We ran r²SCAN on Ca2PdGa3 [Cm] and found that its Re(ε) at 633 nm is -3.8 and its imaginary dielectric function ε2(633 nm) is 20.
We ran r²SCAN on tetragonal MoRh4Zn3 [P4/mmm] and found that its K0 is 217 GPa.